Computed values

| Compound | Space group | Case | Theory | Remark | Energy of formation [eV] |
|---|---|---|---|---|---|
| RuRhGa2 | Fm-3m | neutral Ga antisite on the Ru site, pure-element reservoirs, 32-atom supercell | PBEsol | doubtful | 1.12 |
| LiCoAs | P4/nmm | neutral Li antisite on the As site, pure-element reservoirs, 24-atom supercell | PBEsol | - | 2.22 |
| Ti3MoAl8 | Imm2 | neutral vacant Al site (site 4 of 8), pure-element reservoirs, 24-atom supercell | PBEsol | - | 2.25 |
| ThAl4C4 | I4/m | neutral vacant C site, pure-element reservoirs, 27-atom supercell | PBEsol | - | 1.00 |
| Ti8C5 | R-3m | neutral O at an interstitial site, pure-element reservoirs, 26-atom supercell | PBEsol | doubtful: it includes the strain energy of another functional's geometry | -6.07 |
| SrCu4As2 | R-3m | neutral vacant Cu site (next to 4 As and 6 Cu), pure-element reservoirs, 28-atom supercell | PBE | - | 0.01 |
| InN | - | neutral vacant In site, 36-atom simulation cell, N-rich chemical potentials | LDA | - | 6.64 |
| Hf4WC5 | R-3m | neutral vacant Hf site (site 2 of 2), pure-element reservoirs, 30-atom supercell | SevenNet-l3i5 (machine-learned potential) | - | 7.92 |
| Nb2AlC MAX phase | P63/mmc | neutral C interstitial, 32-atom cell, from the pure elements | PBE | - | 0.93 |
| RhIrO4 | Cmmm | neutral Ir antisite on the Rh site, pure-element reservoirs, 24-atom supercell | PBE | - | 0.22 |
| ordered MoS0.5Se1.5 | P3m1 | neutral native Mo interstitial, pure-element reservoirs, 24-atom supercell | SevenNet-0 (machine-learned potential) | doubtful: it includes the strain energy of another functional's geometry | 2.43 |
| IrCo3Si4 | R3 | neutral Si antisite on the Co site, pure-element reservoirs, 32-atom supercell | PBE | doubtful: it includes the strain energy of another functional's geometry | 3.88 |
| SnCuO2 | Pm | neutral Cu vacancy (site 2 of 3), 24-atom cell, from the pure elements | MACE-MPA-0 (machine-learned potential) | - | 1.18 |
| chalcopyrite MgSiN2 | - | neutral vacant Si site, pure-element reservoirs, 32-atom supercell | r2SCAN | - | 11.18 |
| CaHfIrZn | F-43m | neutral Ca antisite on the Zn site, pure-element reservoirs, 32-atom supercell | PBEsol | - | 1.82 |
| HfZrTiN3 | P3m1 | neutral Ti vacancy, 24-atom cell, from the pure elements | PET-OMat-S (machine-learned potential) | - | 2.87 |